Computed values

Zr₂MgO₅ (Cmcm); GGA-PBEsol; computed band gap 4.3 eV
TaSbO₅ (I4mm); GGA-PBE (remark: doubtful: it includes the strain energy of another functional's geometry); heat of formation -1.9 eV/atom
NbTaAsP (Imm2), +1% biaxial strain parallel to (100), zero out-of-plane strain; r²SCAN; computed band gap 0.0 eV
Pd₃Co₁₁ (P3m1), (0001)-plane biaxial strain: +2.4%; GGA-PBEsol; lattice parameter a 2.618 Å; c 28.02 Å; mass per unit volume 9.664 g/cm^3; mean nearest-neighbour distance 2.454 Å; minimum distance from Co to its nearest neighbors 2.390 Å; longest Co bond length in the first coordination shell 2.626 Å